Calculated properties

We ran DFT-PBE on tridymite-type AlO4P [P6_3mc, no. 186] and found that its lattice constant a is 5.349 Å, its lattice constant c is 8.728 Å, its density is 1.873 g/cm³ and its mean distance to the nearest neighbour is 1.568 Å. In the lab, AlO4P (berlinite, hexagonal, P3121) shows a density of 2.618 g/cm³ (X-ray). When GeSi5N8 [Pm] (+2% biaxial strain in the (001) plane) is calculated with DFT-PBEsol, the lattice constant a is 7.832 Å, the lattice constant b is 2.997 Å, the lattice constant c is 7.653 Å, the density is 3.493 g/cm³, the mean distance to the nearest neighbour is 1.750 Å and the shortest distance from Ge to its first shell of neighbours is 1.811 Å. We ran DFT (r2SCAN) on TaW [Cmmm, no. 65] (uniaxial strain ε = -3% along [010]) and found that its lattice constant a is 3.255 Å, its lattice constant b is 4.476 Å, its lattice constant c is 4.594 Å, its density is 18.10 g/cm³, its mean distance to the nearest neighbour is 2.767 Å and its shortest distance from W to its first shell of neighbours is 2.767 Å. We ran DFT-PBEsol on Ba2O6TiZr [Fm-3m, no. 225] and found that its lattice constant a is 8.166 Å, its density is 6.217 g/cm³ and its mean distance to the nearest neighbour is 2.175 Å. We ran DFT-PBEsol on LaO4Ta [I-4m2, no. 119] (uniaxial strain ε = +1% along [110]) and found that its lattice constant a is 4.028 Å, its lattice constant c is 11.87 Å, its density is 6.622 g/cm³, its mean distance to the nearest neighbour is 2.035 Å, its shortest distance from O to its first shell of neighbours is 1.970 Å and its longest distance from O to its first shell of neighbours is 2.027 Å. We ran PBE+U on AgCo2O8P2 [P2_1/c, no. 14] and found that its lattice constant a is 5.025 Å, its lattice constant b is 9.849 Å, its lattice constant c is 8.051 Å and its β of the conventional cell is 126.1 °. We ran DFT-PBE on Co2O4Si [Fd-3m, no. 227] (12 GPa) and found that its lattice constant a is 8.014 Å, its density is 5.419 g/cm³, its mean distance to the nearest neighbour is 1.761 Å, its shortest distance from Si to its first shell of neighbours is 1.642 Å, its longest distance from Si to its first shell of neighbours is 1.642 Å and its change in volume is -5.183 %. Experimentally, Co2O4Si (spinel, Fd-3m) at ambient pressure has a = 8.137 Å. Experimentally, Co2O4Si (γ (spinel), Fd-3m) at ambient pressure has a density of 5.173 g/cm³ (296 K, X-ray diffraction). When 2H-S2Sn [P-3m1, no. 164] (biaxially strained by +2% in the (0001) plane) is calculated with PBE+D3(BJ), the lattice constant a is 3.741 Å, the lattice constant c is 5.686 Å, the density is 4.404 g/cm³, the mean distance to the nearest neighbour is 2.603 Å, the shortest distance from S to its first shell of neighbours is 2.603 Å and the longest distance from S to its first shell of neighbours is 2.603 Å. When unstrained S2Sn (P-3m1) is measured, the density is 4.5 g/cm³ (288 to 298 K). When unstrained S2Sn (berndtite C6, P-3m1) is measured, a = 3.639, c = 5.868 Å. We ran PBE+U on K2Mn2NaO4 [Fddd, no. 70] and found that its lattice constant a is 6.252 Å, its lattice constant b is 11.71 Å and its lattice constant c is 16.22 Å. When CuMnSb [I-4m2, no. 119] (uniaxial strain ε = +1% along [001]) is calculated with DFT-PBEsol, the lattice constant a is 4.228 Å, the lattice constant c is 5.998 Å, the density is 7.442 g/cm³, the mean distance to the nearest neighbour is 2.592 Å, the shortest distance from Sb to its first shell of neighbours is 2.592 Å and the longest distance from Sb to its first shell of neighbours is 2.592 Å. When ordered Ni2In0.5Ga0.5 [P-6m2, no. 187] is calculated with DFT (LDA), the lattice constant a is 4.077 Å, the lattice constant c is 5.008 Å, the density is 9.659 g/cm³ and the mean distance to the nearest neighbour is 2.377 Å. When NbO6Pb2Sn [P4/mmm, no. 123] (12 GPa) is calculated with DFT-PBEsol, the lattice constant a is 5.638 Å, the lattice constant c is 3.982 Å, the density is 9.472 g/cm³, the mean distance to the nearest neighbour is 2.145 Å and the mean distance from the Pb site to its 12 nearest neighbours is 2.818 Å. We ran DFT-PBEsol on ordered Ge0.75Si0.25 [R-3m, no. 166] (biaxially strained by +3% in the (0001) plane) and found that its lattice constant a is 4.084 Å, its lattice constant c is 38.37 Å, its density is 4.421 g/cm³, its mean distance to the nearest neighbour is 2.433 Å, its shortest distance from Ge to its first shell of neighbours is 2.409 Å and its longest distance from Ge to its first shell of neighbours is 2.487 Å. When Mg2Cd3Zn3O8 [P3m1] (-2.4% uniaxial strain along [0001]) is calculated with DFT-PBEsol, the lattice constant a is 3.387 Å, the lattice constant c is 21.51 Å, the density is 5.516 g/cm³, the mean distance to the nearest neighbour is 1.999 Å, the shortest distance from Zn to its first shell of neighbours is 1.946 Å and the longest distance from Zn to its first shell of neighbours is 2.022 Å. We ran DFT-PBE on CSiZr2 [R-3m, no. 166] (2 GPa) (remark: doubtful) and found that its lattice constant a is 3.324 Å and its mean distance from the Zr site to its 3 nearest neighbours is 2.309 Å. We ran DFT-PBE on Hf3NbO8 [Pmm2] (-0.75% uniaxial strain along [001]) and found that its lattice constant a is 3.589 Å, its lattice constant b is 7.168 Å, its lattice constant c is 5.160 Å, its density is 9.461 g/cm³, its mean distance to the nearest neighbour is 2.054 Å and its shortest distance from Nb to its first shell of neighbours is 2.031 Å.